Y₂ZrN₃ [#12] | r2SCAN meta-GGA | lowest plasma energy ħω_p over all polarisations 5.12 eV | intermediate-to-maximum principal plasma frequency ratio 0.98 | flat-surface absorptance averaged over the solar spectrum 42 % | daylight transmittance at a film thickness of 10 nm 94 % | plasmonic figure of merit −ε′/ε″ at 633 nm 0.70 | reflectivity at 633 nm 37 %
Sc₂Cu₂In [#127] | r2SCAN meta-GGA | lowest plasma energy ħω_p over all polarisations 2.88 eV | intermediate-to-maximum principal plasma frequency ratio 0.49
LiTi₂O₄ spinel | r2SCAN meta-GGA | lowest plasma energy ħω_p over all polarisations 2.20 eV | intermediate-to-maximum principal plasma frequency ratio 1 | flat-surface absorptance averaged over the solar spectrum 76 % | daylight transmittance at a film thickness of 10 nm 98 % | plasmonic figure of merit −ε′/ε″ at 633 nm 0.00 | reflectivity at 633 nm 3 %
SmTaN2 [Pnma] | r2SCAN meta-GGA | lowest plasma energy ħω_p over all polarisations 2.13 eV | intermediate-to-maximum principal plasma frequency ratio 0.80 | flat-surface absorptance averaged over the solar spectrum 52 % | daylight transmittance at a film thickness of 10 nm 42 % | plasmonic figure of merit −ε′/ε″ at 633 nm 0.16 | reflectivity at 633 nm 52 %
Sc₃Ti₂N₄ [#164] | r2SCAN meta-GGA | lowest plasma energy ħω_p over all polarisations 1.92 eV | intermediate-to-maximum principal plasma frequency ratio 1 | flat-surface absorptance averaged over the solar spectrum 46 % | daylight transmittance at a film thickness of 10 nm 46 % | plasmonic figure of merit −ε′/ε″ at 633 nm 0.54 | reflectivity at 633 nm 61 %
Mg6GaGe2 [P-62m], wavelength: 1240, thickness: 10 | r²SCAN+rVV10 | lowest plasma energy ħω_p over all polarisations 2.78 eV | intermediate-to-maximum principal plasma frequency ratio 0.44 | reflectivity at 1240 nm 62 % | plasmonic figure of merit −ε′/ε″ at 1240 nm 0.00 | CIE 1976 lightness (L*) 84 | CIELAB a* -5
BaAlGeF [#129] | r2SCAN meta-GGA | lowest plasma energy ħω_p over all polarisations 0.08 eV | intermediate-to-maximum principal plasma frequency ratio 1 | flat-surface absorptance averaged over the solar spectrum 68 % | daylight transmittance at a film thickness of 10 nm 54 % | plasmonic figure of merit −ε′/ε″ at 633 nm 0.00 | reflectivity at 633 nm 31 %
YNi₂B₂C [#139], wavelength: 633, thickness: 10 | GGA-PBEsol | lowest plasma energy ħω_p over all polarisations 4.19 eV | intermediate-to-maximum principal plasma frequency ratio 1 | reflectivity at 633 nm 52 % | plasmonic figure of merit −ε′/ε″ at 633 nm 0.00 | CIE 1976 lightness (L*) 77 | CIELAB a* 2
Zr₇N₈ [#2] | r2SCAN meta-GGA | lowest plasma energy ħω_p over all polarisations 3.67 eV | intermediate-to-maximum principal plasma frequency ratio 0.86 | flat-surface absorptance averaged over the solar spectrum 43 % | daylight transmittance at a film thickness of 10 nm 73 % | plasmonic figure of merit −ε′/ε″ at 633 nm 1.22 | reflectivity at 633 nm 63 %
TmMn₂O₆ [#162] | r2SCAN meta-GGA | lowest plasma energy ħω_p over all polarisations 1.11 eV | intermediate-to-maximum principal plasma frequency ratio 0.70 | flat-surface absorptance averaged over the solar spectrum 79 % | daylight transmittance at a film thickness of 10 nm 85 % | plasmonic figure of merit −ε′/ε″ at 633 nm 0.00 | reflectivity at 633 nm 16 %
PrSbTe [#129], wavelength: 633, thickness: 10 | r2SCAN meta-GGA | lowest plasma energy ħω_p over all polarisations 1.19 eV | intermediate-to-maximum principal plasma frequency ratio 1 | reflectivity at 633 nm 34 % | plasmonic figure of merit −ε′/ε″ at 633 nm 0.00 | CIE 1976 lightness (L*) 61 | CIELAB a* 6
Ba3CrSe5 [P63/mcm] | r2SCAN meta-GGA | lowest plasma energy ħω_p over all polarisations 0.04 eV | intermediate-to-maximum principal plasma frequency ratio 0.01 | flat-surface absorptance averaged over the solar spectrum 70 % | daylight transmittance at a film thickness of 10 nm 73 % | plasmonic figure of merit −ε′/ε″ at 633 nm 0.00 | reflectivity at 633 nm 22 %
La2NiP2 [P63/mmc], wavelength: 633, thickness: 10 | GGA-PBEsol | lowest plasma energy ħω_p over all polarisations 1.36 eV | intermediate-to-maximum principal plasma frequency ratio 1 | reflectivity at 633 nm 45 % | plasmonic figure of merit −ε′/ε″ at 633 nm 0.00 | CIE 1976 lightness (L*) 68 | CIELAB a* 5
ZnGa₅O₈ [#216] | r2SCAN meta-GGA | lowest plasma energy ħω_p over all polarisations 2.99 eV | intermediate-to-maximum principal plasma frequency ratio 1 | flat-surface absorptance averaged over the solar spectrum 72 % | daylight transmittance at a film thickness of 10 nm 94 % | plasmonic figure of merit −ε′/ε″ at 633 nm 0.00 | reflectivity at 633 nm 11 %
2H-TaS₂ | r2SCAN meta-GGA | lowest plasma energy ħω_p over all polarisations 1.21 eV | intermediate-to-maximum principal plasma frequency ratio 1 | flat-surface absorptance averaged over the solar spectrum 70 % | daylight transmittance at a film thickness of 10 nm 73 % | plasmonic figure of merit −ε′/ε″ at 633 nm 0.00 | reflectivity at 633 nm 21 %
ScV₂Al₄ [#139], wavelength: 633, thickness: 10 | GGA-PBEsol | lowest plasma energy ħω_p over all polarisations 3.30 eV | intermediate-to-maximum principal plasma frequency ratio 0.97 | reflectivity at 633 nm 54 % | plasmonic figure of merit −ε′/ε″ at 633 nm 0.00 | CIE 1976 lightness (L*) 77 | CIELAB a* -4